DFT-LDA gives tetragonal W$_3$MoO$_{12}$ [P4mm, tetragonal] (pressurized to 12 GPa) (remark: doubtful: the gap is so narrow that the bands may be inverted) a hole effective mass (harmonic mean over directions) of 1.546 m_e.

DFT (PBEsol) predicts that monoclinic CaSrO$_4$ [C2/m, monoclinic] has a hole effective mass (harmonic mean over directions) of 1.288 m_e, a G$_{VRH}$ of 34.94 GPa, a Hill-averaged Young's modulus of 91.46 GPa, a frequency of the highest optical mode at Γ in the computed cell of 907.2 cm-1, a ν$_H$ of 0.309 and a polycrystalline longitudinal sound velocity of 5.654 km/s.

hybrid DFT (HSE06) predicts that tetragonal NdSH [P4/nmm, tetragonal] has a theoretical band gap of 0.45 eV.

DFT (r2SCAN) gives ZrTiC2 [P4/mmm] a volume of 11.7 Å^3/atom.

EAM (force field) gives trigonal Al$_2$Cu [P$\bar{3}$m1, trigonal] (under uniaxial strain of +0.5% in the [1$\bar{1}$00] direction) (remark: doubtful: it relaxed to a cell whose proportions differ from the given one's by over 8%) a ΔE vs. the undeformed cell of 0.126 meV per atom and an applied uniaxial stress (σ > 0 for tension) of 0.591 GPa.

DFT (r2SCAN) gives orthorhombic HfTiN [Cmmm, orthorhombic] an electronic DOS in a window of about ±0.2 eV centered on the Fermi energy of 0.432 states/eV per atom.

PBE+D3(BJ) gives Mg3GeO4 [Cmmm] (remark: doubtful) a hole effective mass (harmonic mean over directions) of 1.278 m_e.

PW91 gives CoPd2Si6 [I4/mmm] (on the lattice of CoNi2Si6) a theoretical band gap of 0.00 eV.

DFT (PBE) predicts that Na3LiBrCl3 [Imm2] has a total-energy difference E − E(ordered R3m) of 1.325 meV per atom.

DFT (r2SCAN) predicts that FeMn2CSn [P4/mmm] has an electronic DOS in a window of about ±0.2 eV centered on the Fermi energy of 0.749 states/eV per atom, a spin polarization ratio near the Fermi energy of -51.15 % and a maximum site-projected spin moment of 2.873 μB.

PBE+D3(BJ) predicts that Ge3Si3N8 [P-6] has a theoretical band gap of 3.28 eV.

DFT (PBE) predicts that GaVC₂ [P3m1] (+4.5% uniaxial deformation along [0001]) (remark: doubtful) has an electronic DOS in a window of about ±0.2 eV centered on the Fermi energy of 0.261 states/eV per atom.

PBE+D3(BJ) predicts that monoclinic GeSn$_3$S$_5$Se$_3$ [Pm, monoclinic] ((001)-plane biaxial strain: +1.6%) has a theoretical band gap of 0.44 eV.

DFT (PBE) gives cubic Ge$_2$HfTiO$_6$ [Fm$\bar{3}$m, cubic] a minimum optical phonon frequency ω$_{min}$ at the Γ point (imaginary modes negative) of -249.6 cm-1.

DFT (PBEsol) gives trigonal IrCo$_2$ [P$\bar{3}$m1, trigonal] (under uniaxial strain of -1.2% in the [0001] direction) (remark: not the ground state) a lattice parameter a of 2.602 Å, a c lattice constant of 6.060 Å, a mass density of 14.49 g/cm³, an avg. NN distance r$_{NN}$ of 2.457 Å, a distance from iridium to the closest atom in its first coordination shell of 2.579 Å and a maximum first-shell bond length around iridium of 2.602 Å.

DFT-LDA predicts that tetragonal Sr$_2$TiSnO$_6$ [P4mm, tetragonal] ((001)-plane biaxial strain: +1.5%) (remark: doubtful) has a hole effective mass (harmonic mean over directions) of 1.086 m_e.